DFT results

Crystal	Symmetry	System	Functional	Remark	Result
VPdS2	R-3m	-	DFT (PBEsol)	-	cell volume per atom 15 Å³ per atom
W4GeSi7	P4mm	-	r2SCAN meta-GGA	-	basal-plane resistivity due to electron-phonon scattering at 300 K 13.49 μΩ·cm; phonon contribution to the c-axis resistivity at 300 K 9.262 μΩ·cm; electron-phonon coupling parameter 0.087; electron MFP at 300 K 46.07 nm
TaCo2In	Fm-3m	on the lattice of TaRu2In	r2SCAN meta-GGA	-	minimum optical phonon frequency ω_min at the Γ point (imaginary modes negative) 123.2 cm^-1
GaAl2BN4	I-42m	-	DFT (PBEsol)	-	hole effective mass (harmonic mean over directions) 0.647 m_0; G_VRH 147.3 GPa; Young's modulus E in the Hill approximation 364.3 GPa; elastic constant C11 355.6 GPa; elastic constant C12 167.0 GPa
GeC₇	No. 215	-	HSE06 hybrid DFT	-	computed band gap 3.5 eV
Sc₃Se₂S	No. 71	+2% uniaxial strain parallel to [001]	r2SCAN meta-GGA	-	unit-cell parameter a 3.767 Å; b-axis lattice constant 5.329 Å; unit cell dimension c 11.77 Å; mass density 4.569 g/cm3; mean NN distance 2.607 Å; shortest Se–neighbor distance in the first coordination shell 2.683 Å
Pb₆CdSe₇	No. 139	+1% biaxial strain parallel to (110)	optB88-vdW	-	computed band gap 0.6 eV
ZrMo₃C₂N₂	No. 47	cell parameters taken from ZrNb₃C₂N₂	WC	-	computed band gap 0.0 eV
InB4N5	Imm2	at 3 GPa	DSH	-	computed direct gap Eg,dir 4.159 eV
In₃AlGa₂Sb₆	No. 157	-	mBJ	-	computed band gap 0.4 eV
LiCa₂PSe	No. 123	-3% biaxial strain parallel to (001)	DFT (PBEsol)	-	computed band gap 1.2 eV
Y₃RuNi₂	No. 123	-	DFT (PBEsol)	-	formation energy from the elements -0.3 eV per atom
TiGe₃O₈	No. 10	-	DFT (PBEsol)	-	cell volume per atom 10 Å³ per atom
KBaHgAs	No. 216	-	DFT (PBEsol)	doubtful	static dielectric constant 40
elpasolite-type Cs₂NaAlF₆	-	+1% biaxial strain parallel to (001)	PET-OMat-S (machine-learned potential)	-	strain energy Es 0.308 meV per atom; average in-plane stress (σxx + σyy)/2 (tensile > 0) 0.294 GPa
Cs2PdSe2	Immm	on the lattice of Cs2PdS2	r2SCAN meta-GGA	-	mean NN distance 2.888 Å; average of the 2 shortest interatomic distances from the Se site 2.472 Å
AgCuZnSiTeSe₃	No. 1	-	DFT (PBEsol)	-	average electron effective mass 0.08 m_0
InAlP₂	No. 115	under 2 GPa pressure	r2SCAN meta-GGA	-	cell volume per atom 22 Å³ per atom
MgIn2SnN4	I-42m	-	evGW0@r2SCAN	-	computed band gap 1.1 eV
CoPtAl₅	No. 8	-	MACE-MPA-0 (machine-learned potential)	without LO-TO splitting	highest phonon wavenumber at q = 0 (without LO–TO splitting) 360 cm^-1
AlInNb₂O₈	No. 3	-	OFR2	-	cell volume per atom 11 Å³ per atom
ZnGa₂Se₄	No. 111	-	r2SCAN meta-GGA	-	minimum optical phonon frequency ω_min at the Γ point (imaginary modes negative) 77.36 cm^-1; κl,avg (300 K) 10.52 W/(m K); lattice thermal conductivity perpendicular to the c axis at 300 K 11.57 W/(m K); c-axis phonon thermal conductivity κph at T = 300 K 8.416 W/(m K); directionally averaged lattice thermal conductivity at 300 K without isotope scattering 10.99 W/(m K)
Ti₄ZrCu	No. 123	-	SevenNet-l3i5 (machine-learned potential)	doubtful: it relaxed to a cell whose proportions differ from the given one's by over 8%	minimum optical phonon frequency ω_min at the Γ point (imaginary modes negative) 62.76 cm^-1
Mg₂Sb₂S₄BrCl	No. 8	-	HSE06 hybrid DFT	-	computed direct gap Eg,dir 2.689 eV
CsRbLi₂Te₂	No. 99	-	SG4	-	Debye characteristic temperature from elastic data 161.9 K
Tl₂AsF₅	No. 107	-	r2SCAN meta-GGA	-	formation energy from the elements -2.1 eV per atom
Nb₄W₂Mo₃	No. 164	-	HSE06 hybrid DFT	-	computed band gap 0.0 eV
Mg₄Au₄GaSn₃	No. 215	cell parameters taken from Mg₄Au₄Al₃Ga	rev-vdW-DF2	-	computed band gap 0.0 eV
Mg₂NiCu	No. 225	-	DFT (PBEsol)	-	minimum optical phonon frequency ω_min at the Γ point (imaginary modes negative) 115.7 cm^-1; electron-phonon coupling parameter 0.230; electron MFP at 300 K 16.60 nm
Ba₂AgAuSb₂	No. 7	+1% uniaxial strain parallel to [100]	r2SCAN meta-GGA	doubtful: the gap is so narrow that the bands may be crossed or inverted	computed band gap 0.0 eV
AgTlTe	No. 187	-	HSE06 hybrid DFT	-	computed direct gap Eg,dir 0.842 eV
MgSn₂S₂Se	No. 71	cell parameters taken from MgPb₂S₂Se	HSE06 hybrid DFT	-	computed direct gap Eg,dir 1.266 eV